First-principles data

DFT-r2SCAN run on CsGaSe2 in C2/c, neutral Cs vacancy, 32-atom cell finished: mean outward shift of the defect site's first shell of neighbours = 0.021 Å, largest shift of a host atom = 0.291 Å